DFT results

(100)-oriented intermetallic CaPd2Sn surface [Pmmn, orthorhombic], 11.4-Å-thick slab by DFT-LDA (remark: doubtful: it includes the strain energy of another functional's geometry) → surface energy 1.15 J/m²
Ba4CaF10 (barium calcium fluoride) [I4/m, tetragonal], neutral vacant fluorine site (7-fold site), pure-element reservoirs, 30-atom supercell by r²SCAN+D3(BJ)-ATM → formation energy 6.78 eV
MgZr4N5 [I4/m] by r²SCAN → lattice constant a 7.197 Å, lattice constant c 4.539 Å
InGa2N2As [P3m1], (11-20) surface, 7.1 Å film by r²SCAN → electron affinity 4.40 eV
Ca2PtNiN (calcium platinum nickel nitride) [P4/mmm, tetragonal], palladium-on-platinum substitution, site fraction 1/6 by GGA-PBEsol → density of states within about 0.4 eV of the Fermi level 0.397 states/eV per atom
(110)-oriented cubic elpasolite Cl6Cs2InK surface, 11.5-Å-thick slab by PBEsol+D3(BJ) (remark: doubtful: it includes the strain energy of another functional's geometry) → surface energy 0.29 J/m²
(110)-oriented intermetallic CoPtCu surface [P4mm, tetragonal], 7.6-Å-thick slab by HSE → net magnetic moment 0.74 μB per atom
(001)-oriented MgO6Si2Zn surface [C2/c, monoclinic], 9.9-Å-thick slab by GGA-PBEsol → ionization potential 6.52 eV
Hf2Zr2N3 [R3m], neutral N vacancy (next to 3 Hf and 3 Zr), 28-atom cell by r²SCAN → mean outward shift of the defect site's first shell of neighbours 0.026 Å, largest shift of a host atom 0.080 Å
CdO (cadmium oxide) [R3m, rhombohedral], nitrogen-on-oxygen substitution (site 1 of 3), site fraction 1/12 by GGA-PBEsol → substitution energy 4.18 eV
intermetallic Ir5Rh4 [I4/mmm, tetragonal] by HISS → calculated band gap 0.00 eV
CaAu2Al [R-3m] by MACE-MPA-0 (machine-learned potential) → elastic constant C44 24.83 GPa, Poisson's ratio (Hill average) 0.297, longitudinal speed of sound in a polycrystal 3.267 km/s, transverse speed of sound in a polycrystal 1.756 km/s, elastic Debye temperature 209.1 K
Cs2LiSb [Cmcm] by SG4 → calculated smallest direct gap 0.884 eV
(100)-oriented CaGePt2Si surface [P4/nmm, tetragonal], 8.5-Å-thick slab by rev-vdW-DF2 → density of states within about 0.2 eV of the Fermi level 0.563 states/eV per atom
Pd8STe [P-4, tetragonal] by r²SCAN → density 10.47 g/cm³, mean distance to the nearest neighbour 2.429 Å, lattice constant a 5.293 Å, lattice constant c 5.721 Å, mean distance from S to its 8 nearest neighbours 2.416 Å, mean distance from Te to its 8 nearest neighbours 2.593 Å
S6Se4Sn3Ti2 [C2/m, monoclinic] by HSE06+D3(BJ) (remark: doubtful: it includes the strain energy of another functional's geometry) → formation energy -0.79 eV per atom
YSc2N3 [Cmcm], (100) surface, 5.7 Å film by TASK → electron affinity 1.11 eV
Zr2Ru3NiGe3 [Amm2] by MS1 → formation energy -0.57 eV per atom
(11-20)-oriented CSScY surface [R3m, rhombohedral], 3.6-Å-thick slab by GGA-PBEsol → ionization potential 3.52 eV
(11-20)-oriented Br6GeSbTl surface [P312, trigonal], 3.6-Å-thick slab by N12 (remark: doubtful: the cells may differ in a second way, such as a distortion that only some of them made, so their differences needn't come from the stated change) → calculated band gap 2.12 eV
intermetallic FeGa5 [I4/mcm, tetragonal], aluminum-on-iron substitution, site fraction 1/8 by GGA-PBEsol → substitution energy 0.83 eV
FeBi2F8 [C2/m], (110) surface, 11.5 Å film by GGA-PBEsol → net magnetic moment 0.36 μB per atom
Pb2Sn2TeS3 [P4/mmm] by GGA-PBEsol → shear modulus (Hill average) 29.91 GPa, Young's modulus (Hill average) 76.31 GPa, elastic constant C11 143.6 GPa, elastic constant C12 12.87 GPa, elastic constant C13 13.02 GPa, elastic constant C33 145.0 GPa
TaMo [P4/nmm] by GGA-PBEsol → density of states within about 0.4 eV of the Fermi level 0.681 states/eV per atom